| formula | functional | remark | largest Voronoi-vertex distance to the nearest nucleus [angstrom] |
|---|---|---|---|
| asymmetric 37° grain boundary (-3 1 5)/(7 -3 -8) in L10 TiAl | r²SCAN | without spin, though a magnetic state lies lower | 2.32 |